Simulation summary

Li₂AgCl₃ (#71) | MACE-MPA-0+D3(BJ) (machine-learned potential) | min. optical phonon freq. at Γ (imag. as negative): 31.73 1/cm
Li₂NiW₂O₈ (#2), -0.5% biaxial strain in the (010) plane | LDA+U | total magnetic moment per atom: 0.15 μ_B/atom
AuCrO₂ (#166), on the lattice of AgCrO2 | PBE0 | calculated band gap: 2.75 eV
V₂NbTa₂C₅ (#8) | GGA-PBE | shortest Ta–X distance (X in the first shell): 2.102 Å | maximum first-shell bond length around tantalum: 2.316 Å
NbNi₉Al₂ (#123), +1.5% uniaxial strain along [100], other dimensions held | GGA-PBEsol | average nearest-neighbor distance ⟨dNN⟩: 2.495 Å | shortest Nb–X distance (X in the first shell): 2.538 Å | maximum first-shell bond length around niobium: 2.555 Å
ScAlN2 (P4/mmm), +2% biaxial strain in the (110) plane | GGA-PBE | volume per atom: 10.5 A^3/atom
NaAs (P212121) | LDA | hole eff. mass (directional harmonic avg.): 0.551 mₑ
Pb₂Ga₂Te₅ (#164), -3% biaxial strain in the (11-20) plane, other dimensions held | rev-vdW-DF2 | average nearest-neighbor distance ⟨dNN⟩: 2.930 Å | shortest Te–X distance (X in the first shell): 2.794 Å | maximum first-shell bond length around tellurium: 3.167 Å